At the r²SCAN level, an In atom (bonded to 6 O; 3.70 Å from the defect) at an O vacancy (charge 0; the missing O was bonded to 3 In; nearest metals In at 1.5 Å, In at 1.8 Å, In at 3.0 Å, In at 3.6 Å and In at 3.7 Å) in amorphous In2O3 (remark: not checked against measurements; a learned potential made the glass; with the core hole its sign may differ) shows an In 1s binding energy shift without final-state effects, relative to the In average in the defect-free film of 0.03 eV and a change in the atom's initial-state In 1s binding energy on introducing the defect of -0.02 eV.
At the r²SCAN level, 3C-SiC (F-43m) with As on 3.7% of the C sites (1.8×10²¹ cm⁻³) (periodic array of neutral dopants, at the undoped r2SCAN lattice, no spin-orbit coupling) (remark: the same calculation in HSE06 missed its lab check) shows a Fermi level position with respect to the valence band edge (EF − Ev) of 2.137 eV, an electron effective mass from the plasma frequency of 0.381 m0 and an unscreened Drude plasma energy of 2.55 eV.